Calculated properties

Q: What does r2SCAN+rVV10 give for MoO2Cl2 adsorbed on a full inhibitor layer of acetylacetone (enol) (bound by Hacac + OH* → C5H7O2* + H2O; 0.7 per nm²) on methylated amorphous SiO<sub>2</sub> as a model for SiOCH, with 2.8 Si–CH<sub>3</sub> nm⁻² and 1.4 OH nm⁻² (1.45 nm² supercell) (remark: one patch of a glass that a learned potential made; the slab may have a lower form)?
A: The d<sub>min</sub>(Mo_molecule–H_surface) is 3.11 angstrom, the h(Mo) of the precursor above the uppermost heavy atom of the unperturbed layer is -0.2 angstrom and the Bader charge of the adsorbate is 0.00 e.